Computed values

| Compound | Space group | Case | Functional | Remark | Result |
|---|---|---|---|---|---|
| CoNiC2O6 | R-3 | +1.6% biaxial strain in the (10-10) plane | PET-OMat-S (machine-learned potential) | - | energy relative to the unstrained cell 3.329 meV/atom; mean in-plane stress, positive in tension 3.370 GPa |
| hexagonal SnMoS₄ | P6̄m2 | +1.2% (0001) biaxial strain | rev-vdW-DF2 | - | energy relative to the unstrained cell 3.826 meV/atom; mean in-plane stress, positive in tension 2.580 GPa |
| trigonal WSTe | P3̄m1 | -2.25% (0001) biaxial strain | PBE+D3(BJ) | - | energy relative to the unstrained cell 15.53 meV/atom; mean in-plane stress, positive in tension -5.504 GPa |
| orthorhombic Ca₃In₂As₄ | Pnnm | -3% (010) biaxial strain | PBEsol | doubtful | energy relative to the unstrained cell 16.27 meV/atom |
| Ga2AlBAs4 | P3m1 | -4.5% uniaxial strain along [1-100] | r2SCAN+D3(BJ) | - | energy relative to the unstrained cell 18.02 meV/atom; uniaxial stress, positive in tension -6.341 GPa |
| trigonal MgZn₂O₃ | P3m1 | +0.75% (0001) biaxial strain | rigid-ion Morse (force field) | - | energy relative to the unstrained cell 0.992 meV/atom; mean in-plane stress, positive in tension 1.774 GPa |
| SnSi5Ge6 | P3m1 | -1.5% biaxial strain in the (0001) plane | PET-OMat-S (machine-learned potential) | - | energy relative to the unstrained cell 5.235 meV/atom; mean in-plane stress, positive in tension -2.496 GPa |
| cubic perovskite LaAlO₃ | - | uniaxial strain ε = -1.5% along [111] | TPSS | - | energy relative to the unstrained cell 3.212 meV/atom; uniaxial stress, positive in tension -6.018 GPa |
| rhombohedral Al₇P₃As₂Sb₂ | R3m | -1.5% (0001) biaxial strain | WC | - | energy relative to the unstrained cell 5.242 meV/atom; mean in-plane stress, positive in tension -2.383 GPa |
| 27R-SiC | R3m | uniaxial strain ε = +4.5% along [0001] | PBEsol | - | energy relative to the unstrained cell 32.73 meV/atom; uniaxial stress, positive in tension 21.90 GPa |
| rhombohedral Hf₅CN₄ | R3̄m | +2% strain along the [0001] axis, no transverse cell relaxation | SevenNet-l3i5 (machine-learned potential) | - | energy relative to the unstrained cell 5.709 meV/atom; uniaxial stress, positive in tension 7.638 GPa |
| TaNbAs2 | Imm2 | +2.4% biaxial strain in the (100) plane, other dimensions held | PBEsol | - | energy relative to the unstrained cell 22.54 meV/atom; mean in-plane stress, positive in tension 8.617 GPa |